Q: What does r²SCAN with semicore states give for an O atom (bonded to 2 Ga and 1 Zn at 1.80 to 1.96 Å) in amorphous indium gallium zinc oxide with an atomic ratio of In:Ga:Zn = 2:3:1 (pristine structure from quench run 7) (remark: such values missed their lab check; a learned potential made the glass)?
A: The oxygen-17 quadrupolar coupling C_Q is 4.99 MHz.

Task: estimate the HSE06 on r²SCAN geometries result for an O atom (bonded to 3 In and 1 Zn; 3.92 Å from the defect) at an O vacancy with one H 2.4 Å away (charge -1; as H on metal; the missing O was bonded to 2 In, 1 Ga and 1 Zn; the metals nearest to the vacant site are In at 1.5 Å, In at 1.8 Å, Zn at 2.6 Å, Ga at 2.9 Å and Zn at 3.7 Å) in amorphous indium gallium zinc oxide with an atomic ratio of In:Ga:Zn = 5:1:3 (remark: such values missed their lab check; a learned potential made the glass; it may ionize in a larger cell; metals trap two of the electrons, and in HSE06 such forms are almost never as stable as charge +1).
Answer: oxygen-17 quadrupolar coupling C_Q -1.82 MHz

Q: What does HSE06 on r²SCAN geometries give for an O atom (bonded to 1 In, 1 Ga and 1 Zn; 3.09 Å from the defect) at an O vacancy with one H 2.4 Å away (charge -1; as H on metal; the missing O was bonded to 1 Ga and 2 Zn; the metals nearest to the vacant site are Zn at 1.5 Å, Ga at 1.6 Å, Zn at 1.6 Å, Zn at 3.5 Å and Ga at 3.6 Å) in InGaZnO$_{4}$ in a low-density amorphous state at 5.24 g/cm³ (remark: such values missed their lab check; a learned potential made the glass; metals trap two of the electrons, and in HSE06 such forms are almost never as stable as charge +1)?
A: The oxygen-17 quadrupolar coupling C_Q is 5.21 MHz.

Q: What does DFT (r2SCAN) give for an O atom (bonded to 1 In and 2 Ga; 2.81 Å from the defect) at interstitial H (charge +1; as a hydroxyl; nearest metals Ga at 2.3 Å, In at 2.7 Å, Ga at 3.1 Å, In at 3.3 Å and Ga at 3.3 Å) in amorphous In-Ga-O with In:Ga = 1:2 (remark: such values missed their lab check; a learned potential made the glass)?
A: The oxygen-17 quadrupolar coupling C_Q is 5.68 MHz and the electric field gradient asymmetry parameter is 0.43.

Q: What does LAK on r²SCAN geometries give for an O atom (bonded to 3 In; 2.69 Å from the defect) at interstitial H (charge -1; as a hydroxyl; nearest metals In at 2.6 Å, In at 2.7 Å, In at 2.8 Å, In at 3.5 Å and In at 3.6 Å) in amorphous-phase In$_{2}$O$_{3}$ (remark: such values missed their lab check; a learned potential made the glass; the structure isn't a minimum in HSE06; it may ionize in a larger cell; metals trap two of the electrons, and in HSE06 such forms are almost never as stable as charge +1; includes a lasting rearrangement of the glass)?
A: The oxygen-17 quadrupolar coupling C_Q is 4.98 MHz.

Task: estimate the r²SCAN with semicore states result for an O atom (bonded to 2 Ga and 1 Zn at 1.86 to 2.00 Å) in amorphous indium gallium zinc oxide with an atomic ratio of In:Ga:Zn = 1:4:1 (pristine structure from quench run 6) (remark: such values missed their lab check; a learned potential made the glass).
Answer: oxygen-17 quadrupolar coupling C_Q 4.99 MHz

Task: estimate the DFT (r2SCAN) result for an O atom (neighbours Ga at 1.86 Å (which has 4 O), Ga at 1.89 Å (4 O), In at 2.17 Å (7 O); 3.36 Å from the defect) at an O vacancy (charge +2; the missing O was bonded to 1 Ga and 2 Zn; nearest metals Zn at 2.3 Å, Zn at 2.4 Å, Zn at 2.9 Å, Ga at 3.0 Å and Ga at 3.1 Å) in amorphous indium gallium zinc oxide with an atomic ratio of In:Ga:Zn = 1:3:6 (remark: such values missed their lab check; a learned potential made the glass; includes a lasting rearrangement of the glass).
Answer: oxygen-17 quadrupolar coupling C_Q 4.54 MHz and electric field gradient asymmetry parameter 0.60

Q: What does r²SCAN with semicore states give for an O atom (bonded to 2 In and 1 Zn at 1.88 to 2.09 Å) in amorphous In-Zn-O with In:Zn = 2:1 (pristine structure from quench run 8) (remark: such values missed their lab check; a learned potential made the glass)?
A: The oxygen-17 quadrupolar coupling C_Q is 4.10 MHz.